First-principles data

Task: estimate the DFT (PBE) result for Ta2Nb2CN3 (P3m1) (+1.5% (0001) biaxial strain, out-of-plane dimension fixed).
Answer: electronic density of states near the Fermi level (within about 0.2 eV) 0.276 states/eV per atom, energy relative to the unstrained structure 11.29 meV/atom and mean in-plane stress (negative in compression) 11.02 GPa

Q: What does DFT (PBEsol) give for SnP (P-3m1)?
A: The electronic density of states near the Fermi level (within about 0.2 eV) is 0.217 states/eV per atom, the mean magnitude of the group velocity on the Fermi surface is 4.922 10⁵ m/s, the polycrystalline shear modulus in the Voigt-Reuss-Hill approximation is 17.61 GPa, the Young's modulus (Voigt–Reuss–Hill average) is 47.18 GPa, the C11 is 68.05 GPa and the C12 is 39.48 GPa.